Simulation summary

With r2SCAN, we obtain for B2CLaRh2 in I4/mmm, no. 139 a C c-axis RMS displacement at 298 K of 0.068 Å and a √⟨u_⊥c²⟩ of C at 298 K of 0.082 Å. With r2SCAN, we obtain for MgZnS2 in I-42d an effective e33 along the optimum direction of 0.27 C/m², a largest longitudinal piezoelectric charge coefficient of 3.5 pC/N, a maximum shear piezoelectric coefficient d of 6.8 pC/N, a hydrostatic piezoelectric strain coefficient (magnitude) of 0.0 pC/N, a maximum longitudinal g coefficient of 52.2 mV m/N and a max. thickness-mode k² of 0.9 %.